Simulation summary

crystal; case; functional; remark; result
added hydrogen atom in amorphous Pd78Cu6Si16; top of the lowest-barrier long-range migration path in one cell, palladium neighbors at 1.70, 1.74 and 1.75 Å; r2SCAN; a learned potential made the glass; "imaginary vibrational frequency of H in the fixed host (lowest of three modes) 269 cm⁻¹; frozen-host H vibrational frequency ν2 (second of three in ascending order) 1113 1/cm; wavenumber of the highest of three localised hydrogen modes in a rigid host 1486 1/cm"
subsurface interstitial H under the Al-terminated RuAl(100) surface; 1.4 H atoms/nm², most stable site up to 2.15 Å deep; rev-vdW-DF2; has an imaginary mode, so a lower structure may lie near; "imaginary vibrational frequency of H in the fixed host (lowest of three modes) 165 cm⁻¹; imaginary vibrational frequency of H in the fixed host (middle of three modes) 111 cm⁻¹; wavenumber ν̃ of the highest of three localised hydrogen vibrations in a static lattice 2066 1/cm"
added hydrogen atom in amorphous W2N; in one cell, at the highest saddle of the easiest endless path, with nearby atoms W 1.88, W 1.91, W 2.01, W 2.36 Å away; r2SCAN; a learned potential made the glass; "imaginary vibrational frequency of H in the fixed host (lowest of three modes) 708 cm⁻¹; frozen-host H vibrational frequency ν2 (second of three in ascending order) 1157 1/cm; wavenumber of the highest of three localised hydrogen modes in a rigid host 1566 1/cm"